rhombohedral Ag3O2 (space group R-3m) / DFT (PBEsol) / mean atomic volume: 15.9 Å³/atom
Pb5CdSeTe5 (space group P3m1), -2.4% biaxial strain in the (0001) plane / GFN1-xTB (tight binding) / mean atomic volume: 28.9 Å³/atom